DFT results

When conduction-band electrons in Ca3Zr2O7 [No. 63] is calculated with HSE06+SOC, the Seebeck coefficient at 600 K (doping 1e+18 per cm³) is -573 μV/K, the Seebeck coefficient at 600 K (doping 1e+19 per cm³) is -375 μV/K, the Seebeck coefficient at 600 K (doping 1e+20 per cm³) is -186 μV/K and the Seebeck coefficient at 600 K (doping 1e+21 per cm³) is -58 μV/K.

When conduction-band electrons in cubic cesium cadmium chloride is calculated with HSE06+SOC, the Seebeck coefficient at 600 K (doping 1e+18 per cm³) is -415 μV/K, the Seebeck coefficient at 600 K (doping 1e+19 per cm³) is -224 μV/K and the Seebeck coefficient at 600 K (doping 1e+20 per cm³) is -75 μV/K.

We ran r2SCAN+SOC on hole transport in WMoTe4 [No. 35] (remark: The undoped crystal's own electrons and holes change the coefficient by 10 μV/K or more up to 10¹⁹ per cm³ at 900 K, and the second set's often at heavier doping and lower temperature too. Those values hang on the gap, and on giving electrons and holes the same relaxation time. r2SCAN usually makes a gap too narrow. HSE06 gives these bands a gap of 1.07 eV) and found that its Seebeck coefficient at 600 K (doping 1e+18 per cm³) is 610 μV/K, its Seebeck coefficient at 600 K (doping 1e+19 per cm³) is 415 μV/K, its Seebeck coefficient at 600 K (doping 1e+20 per cm³) is 226 μV/K and its Seebeck coefficient at 600 K (doping 1e+21 per cm³) is 88 μV/K.

We ran HSE06+SOC on hole transport in β-lead(II) oxide and found that its Seebeck coefficient at 600 K (doping 1e+18 per cm³) is 806 μV/K, its Seebeck coefficient at 600 K (doping 1e+19 per cm³) is 608 μV/K, its Seebeck coefficient at 600 K (doping 1e+20 per cm³) is 410 μV/K and its Seebeck coefficient at 600 K (doping 1e+21 per cm³) is 213 μV/K.

When conduction-band electrons in BaMg2(PO4)2 [No. 148] is calculated with r2SCAN+SOC, the Seebeck coefficient at 600 K (doping 1e+18 per cm³) is -479 μV/K, the Seebeck coefficient at 600 K (doping 1e+19 per cm³) is -284 μV/K and the Seebeck coefficient at 600 K (doping 1e+20 per cm³) is -113 μV/K.

We ran HSE06+SOC on electrons in In2S3 [R-3c] and found that its Seebeck coefficient at 600 K (doping 1e+18 per cm³) is -302 μV/K and its Seebeck coefficient at 600 K (doping 1e+19 per cm³) is -129 μV/K.

When hole transport in double perovskite Sr2CaUO6 is calculated with r2SCAN+SOC, the Seebeck coefficient at 600 K (doping 1e+18 per cm³) is 768 μV/K, the Seebeck coefficient at 600 K (doping 1e+19 per cm³) is 569 μV/K, the Seebeck coefficient at 600 K (doping 1e+20 per cm³) is 371 μV/K and the Seebeck coefficient at 600 K (doping 1e+21 per cm³) is 177 μV/K.

We ran r2SCAN+SOC on holes in rock-salt ScBi [Fm-3m] (remark: The undoped crystal's own electrons and holes change the coefficient by 10 μV/K or more up to 10²¹ per cm³ at 300 K, up to 10²¹ at 600 K and up to 10²¹ at 900 K, and the second set's often at heavier doping and lower temperature too. Those values, of which some even have their sign reversed, hang on the overlap, and on giving electrons and holes the same relaxation time. r2SCAN can close a real gap. HSE06 gives these bands no gap) and found that its Seebeck coefficient at 600 K (doping 1e+18 per cm³) is -11 μV/K, its Seebeck coefficient at 600 K (doping 1e+19 per cm³) is -11 μV/K, its Seebeck coefficient at 600 K (doping 1e+20 per cm³) is -11 μV/K and its Seebeck coefficient at 600 K (doping 1e+21 per cm³) is -5 μV/K.

We ran HSE06+SOC on conduction-band electrons in SrSnF6 [No. 225] and found that its Seebeck coefficient at 600 K (doping 1e+18 per cm³) is -534 μV/K, its Seebeck coefficient at 600 K (doping 1e+19 per cm³) is -337 μV/K, its Seebeck coefficient at 600 K (doping 1e+20 per cm³) is -155 μV/K and its Seebeck coefficient at 600 K (doping 1e+21 per cm³) is -42 μV/K.

When conduction-band electrons in Si2Se [No. 63] is calculated with HSE06+SOC, the Seebeck coefficient at 600 K (doping 1e+18 per cm³) is -431 μV/K, the Seebeck coefficient at 600 K (doping 1e+19 per cm³) is -321 μV/K and the Seebeck coefficient at 600 K (doping 1e+20 per cm³) is -130 μV/K.

When conduction-band electrons in SrLaAgSe2S [No. 63] is calculated with r2SCAN+SOC, the Seebeck coefficient at 600 K (doping 1e+18 per cm³) is -568 μV/K, the Seebeck coefficient at 600 K (doping 1e+19 per cm³) is -371 μV/K, the Seebeck coefficient at 600 K (doping 1e+20 per cm³) is -185 μV/K and the Seebeck coefficient at 600 K (doping 1e+21 per cm³) is -57 μV/K.

When hole transport in Ca2BN2F [No. 62] is calculated with r2SCAN+SOC, the Seebeck coefficient at 600 K (doping 1e+18 per cm³) is 619 μV/K, the Seebeck coefficient at 600 K (doping 1e+19 per cm³) is 422 μV/K, the Seebeck coefficient at 600 K (doping 1e+20 per cm³) is 229 μV/K and the Seebeck coefficient at 600 K (doping 1e+21 per cm³) is 69 μV/K.